Calculated properties

| crystal | space group | case | functional | remark | result |
|---|---|---|---|---|---|
| Sm3Hg8 | R-3m, no. 166 | - | r2SCAN+rVV10 | - | mean ε2 of the transitions between bands from 800 to 2500 nm 49.0; mean absorption of a small sphere in water from 700 to 1350 nm 4.1 μm² per μm³; mean absorption of a small sphere in water from 400 to 700 nm 14.6 μm² per μm³ |
| LiSc3Rh4 | R-3m, no. 166 | - | r²SCAN | - | volume 15.6 Å³/atom |
| manganese(IV) oxide | I4/m, no. 87 | - | HSE06 | with a line 98% as strong at 536 cm⁻¹ | strongest infrared line in HSE06 488 cm⁻¹ |
| zinc-blende calcium monotelluride | - | - | r2SCAN+rVV10 | without LO-TO splitting | highest zone-center phonon frequency 182 cm-1 |
| MnGa2O2F4 | P42/mnm, no. 136 | - | HSE06 | - | highest vibration at Γ, without the longitudinal shift, in HSE06 757 cm⁻¹; strength of the strongest infrared line in HSE06 972 km/mol per formula unit; strength per volume of all the infrared lines in HSE06 35.29 km/mol per Å³; share of the strongest infrared line in the strength of all, in HSE06 27 %; frequency of the strongest infrared line in HSE06 604 cm⁻¹ |
| RbLiMnTe2 | I-4m2, no. 119 | - | Boltzmann equation in r2SCAN+rVV10 | - | mean width of the phonons, as a share of their frequency, in r2SCAN with dispersion forces at 300 K 2.0 % |
| Y8C3O | R-3m, no. 166 | - | optB86b-vdW | - | volume 21.7 Å³/atom |
| HfZrO | P21/c, no. 14 | - | r²SCAN | - | product of λ and the phonons' mean square energy 172 meV²; logarithmic mean energy of the phonons that couple in r2SCAN 19.9 meV |
| Sr2SnBi2 | Cmc21, no. 36 | - | LDA | - | density 7.00 g/cm³; energy above competing phases 74 meV/atom; states at Fermi level 0.04 per eV per atom |
| Rh2Sn3S3 | R-3, no. 148 | - | strained cells' stresses (r2SCAN+rVV10) | - | longitudinal modulus, as AMSET was given it 188 GPa |
| KZnP | P63/mmc | - | DD-r2SCANH with spin-orbit coupling | - | excess of the least direct gap over the band gap by DD-r2SCANH 0.00 eV |
| wurtsalt ZnZrN2 | - | (10-11) surface | r2SCAN+rVV10 | - | surface energy 1.64 J/m2 |
| Sr3CuNb2O9 | C2/m, no. 12 | - | r²SCAN | - | bulk modulus 145 GPa |
| Th5SbTe4 | P4/mmm | - | r2SCAN+rVV10 | - | shear modulus 56 GPa; Young's modulus 139 GPa |
| Cu2BeSiTe4 | I-42m, no. 121 | - | HSEsol | - | net magnetic moment 0.00 μB/atom |
| cobalt digermanide | Cmce, no. 64 | - | PBEsol | - | shear modulus 76 GPa; Young's modulus 194 GPa |
| PbTe2 | I4/mcm | (112) surface | r²SCAN | - | surface energy 0.18 J/m2 |
| NaCl-type protactinium mononitride | - | - | r²SCAN | - | net magnetic moment 0.00 μB/atom |
| AgCd2AlSe4 | I-42m, no. 121 | - | phonons at Γ and the response to a field (r2SCAN+rVV10) | - | static permittivity, as AMSET was given it 9.3; polar phonon's effective energy 25 meV |
| Cu3Se2S | Cmcm, no. 63 | - | r²SCAN | - | free path beyond which half of the heat is carried at 300 K by the Boltzmann equation in r2SCAN 10.8 nm; share of the heat-carrying phonons' scattering that is by four-phonon collisions at 300 K by the Boltzmann equation in r2SCAN 32.5 % |
| YIr2O6 | P-31m, no. 162 | - | Boltzmann equation in r2SCAN | - | share of the lattice thermal conductivity that is tunnelling between modes at 300 K by the Boltzmann equation in r2SCAN 2.18 %; mean width of the phonons, as a share of their frequency, at 300 K by the Boltzmann equation in r2SCAN 1.04 % |
| Ti4TaC4 | I4/m, no. 87 | - | r2SCAN+rVV10, for the best-conducting or the mean polarisation | above a zero of ε1 at 0.88 eV that is too damped to count | energy of the lowest plasmon for the best-conducting or the mean polarisation 21.94 eV |
| hexagonal niobium diboride | - | - | PBEsol | - | resistivity at 300 K of a square wire 8 nm wide 15.9 μΩ cm |
| perovskite calcium zirconium sulfide | - | - | r2SCAN+rVV10 | - | lattice thermal conductivity along a at 300 K by the Boltzmann equation in r2SCAN 2.40 W/(m K); lattice thermal conductivity along b at 300 K by the Boltzmann equation in r2SCAN 2.34 W/(m K); lattice thermal conductivity along c at 300 K by the Boltzmann equation in r2SCAN 2.17 W/(m K); free path beyond which half of the heat is carried at 300 K by the Boltzmann equation in r2SCAN 21.3 nm; mean lattice thermal conductivity with one isotope of each element at 300 K by the Boltzmann equation in r2SCAN 2.32 W/(m K); share of the heat-carrying phonons' scattering that is by four-phonon collisions at 300 K by the Boltzmann equation in r2SCAN 11.6 % |